Calculated properties

crystal; space group; system; observed; theory; remark; result
orthorhombic nickel trialuminide (NiAl3); Pnma; -; -; r²SCAN with the coupling to phonons; -; Sommerfeld coefficient γ in r2SCAN, with any correction for spin-orbit coupling 3.41 mJ/(mol K²)
orthorhombic InZr3N; Cmcm; -; -; linear response in r²SCAN; -; electron-phonon coupling λ 0.34
trigonal Sb3Te2; P-3m1; -; -; r²SCAN+rVV10; -; "mean linear thermal expansion at 300 K in the full quasi-harmonic approximation by r2SCAN 19.1 10⁻⁶/K; share of the positive part of the expansion at 300 K that modes with a negative Grüneisen parameter cancel, by r2SCAN with dispersion forces 0.00 %"
monoclinic InMg2AgSe4; Cm; -; -; phonons at Γ and the response to a field (r²SCAN+rVV10); -; "static permittivity, as AMSET was given it 9.0; polar phonon's effective energy 24 meV"
orthorhombic Re2CaSi2; Imma; -; -; r2SCAN; -; resistivity at 300 K 41.6 μΩ cm
CuAu-I ordered InGaAs2; P-4m2; -; Ga0.5In0.5As (alloy): band gap = 0.8 eV (polycrystal, 100 K, direct, n = 5e16 to 2.5e18 cm-3, photoconductivity); DD-RSH-CAM with spin-orbit coupling; -; calculated band gap 0.80 eV
orthorhombic indium dibromide (InBr2); Pnna; -; -; r²SCANh; without LO-TO splitting; highest zone-center phonon 240 cm-1
MgMoN2; P63/mmc; -; -; r²SCAN's bands fitted to HSE06's (with spin-orbit coupling); -; band gap of the bands used, in HSE06 with spin-orbit coupling 1.24 eV
orthorhombic GaMnLaO5; Pbam; -; -; Boltzmann equation in r²SCAN+U; without scattering by spins; "ratio of the best direction's lattice thermal conductivity to the worst's at 300 K by the Boltzmann equation in r2SCAN+U 1.13; lattice thermal conductivity in its worst direction at 300 K by the Boltzmann equation in r2SCAN+U 11.95 W/(m K); mean lattice thermal conductivity in r2SCAN+U at 300 K 12.87 W/(m K)"
monoclinic tin sesquioxide (Sn2O3); P2_1/c; -; -; vdW-DF3-opt2; -; "density 6.17 g/cm³; energy above competing phases 1 meV/atom"
monoclinic NbMg2N3; P2_1/c; -; -; r2SCAN; -; "density 4.83 g/cm³; energy above competing phases 11 meV/atom; cohesive energy 5.27 eV/atom"
rhombohedral thallium bismuth selenide (TlBiSe2); R-3m; temperature: 600, bands: hse06, doping: 19; -; Boltzmann transport at a constant relaxation time (r²SCAN's bands fitted to HSE06's, with spin-orbit coupling); -; "Seebeck coefficient with 10¹⁹ holes per cm³ at 600 K from the bands alone 222 μV/K; conductivity mass with 10¹⁹ holes per cm³ at 600 K 0.24 mₑ; complexity factor with 10¹⁹ holes per cm³ at 600 K 1.5; peak power factor with holes at 600 K for 10 fs 41.4 μW/(cm K²); peak power factor with holes at 600 K for 10 fs along the best axis 43.5 μW/(cm K²); ratio of the best axis's peak power factor with holes at 600 K to the worst axis's at that doping 1.2"